compound	space group	method	remark	ΔE_mix vs. P-3m1 K3H2F and P-3m1 Na3H2F [meV per atom]
K2NaH2F	Cm	r²SCAN+D3(BJ)	doubtful: it includes the strain energy of another functional's geometry	38.27